{"compound": "Re3Al2B", "space_group": "P4132", "system": "(111) surface", "method": "r2SCAN", "specific surface energy [J/m²]": 2.1}
{"compound": "La₃Cu₃As₄", "space_group": "I-43d, no. 220", "method": "r2SCAN+rVV10", "magnetic moment per atom [Bohr magnetons per atom]": 0.0}
{"compound": "Zr₃C₂Bi₂", "space_group": "R-3m, no. 166", "method": "r2SCAN", "formation energy [eV atom⁻¹]": -0.8}
{"compound": "Sr₆ZnFe₂WO₁₄", "space_group": "C2, no. 5", "method": "r2SCAN+U", "remark": "the magnetic order is undecided", "largest site-resolved magnetic moment [μB]": 3.70, "magnetization [T]": 0.30, "energetic preference for ferromagnetism over the lowest-lying alternative ordering [meV per magnetic atom]": 0.0}
{"compound": "Cu₁₃Be₃Ge₂", "space_group": "P-6m2, no. 187", "method": "r2SCAN", "compression modulus [GPa]": 153}
{"compound": "TaWN", "space_group": "P4/nmm, no. 129", "system": "neutral Vac(N)", "method": "r2SCAN", "net magnetic moment of the vacancy supercell relative to the pristine supercell [μB]": 0.00}
{"compound": "InAl₂As₃", "space_group": "Cmc2₁, no. 36", "system": "carriers: holes", "method": "HSE06", "smallest eigenvalue of the HSE06 hole effective mass tensor [m0]": 0.46, "m_h* in the heaviest direction (HSE06) [m0]": 1.08, "assured valence-band density of states effective mass at the HSE06 level [m0]": 0.49, "HSE06 hole complexity factor": 0.8, "assured valence-band Fermi surface complexity factor N_v*K* from HSE06": 0.8, "smallest HSE06-calculated vertical energy distance from the hole band to the next band near the VB edge [eV]": 0.07}
{"compound": "Y₂HfO₅", "space_group": "C2/c, no. 15", "method": "r2SCAN", "crystallographic density D_x [g/cc]": 6.65, "atomization energy per atom [eV atom⁻¹]": 7.40}
{"compound": "Sr₃Sn₂Se₅", "space_group": "P-1, no. 2", "method": "r2SCAN+rVV10", "volume [A^3/atom]": 30}
{"compound": "La₃Nb₃O₁₁", "space_group": "Pnnn, no. 48", "method": "r2SCAN", "magnetic moment per atom [Bohr magnetons per atom]": 0.0}
{"compound": "CsRbPdGe₂ (001)", "space_group": "Pmma, no. 51", "method": "r2SCAN+rVV10", "valence band maximum below the vacuum level [eV]": 1.7}
{"compound": "CrTaMo₂O₁₀", "space_group": "P4/n, no. 85", "method": "r2SCAN+U", "compression modulus [GPa]": 55}